r2SCAN+rVV10 gives the reaction Ge-Se + HCl → Ge-Cl + H-Se of one molecule with one Ge-Se bond in GeSe in non-crystalline form (at one 2.43 Å bond picked as typical, with the attacked Ge bonded to 2 Se and 1 Ge, and the leaving Se to 2 Ge at an angle of 104° to the bond, at the transition state) (remark: a learned potential made the glass; the attacked bond doesn't fully break) a net atomic charge on the attacked Ge (Bader) of 0.60 e, a net Bader charge on the departing Se of -0.56 e, a Bader effective charge of the Cl atom originating from the molecule of -0.59 e and a Bader charge on the transferred H atom of 0.22 e.